Simulation summary

Task: estimate the r2SCAN meta-GGA result for K2Pd3Se4 in Fmmm.
Answer: average volume per atom 25.9 Å³/atom